Calculated properties

We ran r2SCAN+rVV10 on Hg7Cd8TaSe8S8 (space group P1) and found that its formation energy is -0.5 eV per atom. When NiGeSi (space group F-43m) is calculated with DFT (r2SCAN), the formation energy is -0.2 eV per atom. We ran rev-vdW-DF2 on In3Te4 (space group R-3m) and found that its formation energy is -0.3 eV per atom. When Heusler Pd2LiGe is calculated with DFT (r2SCAN), the formation energy is -0.6 eV per atom.